Computed values

- hexagonal KNi3Sn5(0001) (space group P6/mmm, #191), non-spin-polarized: GGA-PBE surface energy 0.22 J/m²
- monoclinic Al4Hf3S12(11-2) (space group C2/m, #12): r2SCAN+rVV10 surface energy 0.67 J/m²
- NaCl-type lanthanum monoxide(111): GGA-PBE surface energy 1.00 J/m²
- cubic Ir2Si(110) (space group Fm-3m, #225): GGA-PBE surface energy 2.01 J/m²
- tetragonal ThCoSi3(110) (space group I4mm, #107), non-spin-polarized: r2SCAN+rVV10 surface energy 1.79 J/m²
- ZrIn3 (space group I4/mmm), (110) surface: r2SCAN+rVV10 surface energy 1.19 J/m²
- cubic AuBe2(111) (space group Fd-3m, #227): GGA-PBE surface energy 1.47 J/m²
- tetragonal Ca2Ir(110) (space group I4/mcm, #140): GGA-PBE surface energy 0.77 J/m²
- hexagonal Rh7B3(0001) (space group P63mc, #186): r²SCAN surface energy 2.12 J/m²
- orthorhombic Au3In2Bi(010) (space group Cmcm, #63): r2SCAN+rVV10 surface energy 0.60 J/m²
- zinc blende mercuric selenide(100): r²SCAN surface energy 0.15 J/m²
- CsPt2 (space group Fd-3m), (210) surface: GGA-PBE surface energy 0.16 J/m²